1. As3 Ca5 F1 O12 in P6$_{3}$/m, #176: HSE06 theoretical E$_{g}$^dir 6.27 eV